DFT results

Calculations on a neutral Al interstitial in Ag2AlGaTe4 (I-4) (32-atom cell) with rSCAN yield a calculated largest eigenvalue gap in the neighborhood of the Fermi level of 0.220 eV and a calculated highest occupied to lowest unoccupied eigenvalue gap of 0.000 eV. With DFT-PBE, we obtain for KNaZn2F6 (Fm-3m) a Debye characteristic temperature from elastic data of 404.9 K. With LAK, we obtain for scandium indium nitride (ScIn3N4) (Pm-3m, #221) a K_0 of 173 GPa. With DFT-PBE, we obtain for the Fe-Pt-Pd-Ni compound Fe2PtPdNi8 (Pm, #6) a V/N of 11.9 Å3/atom.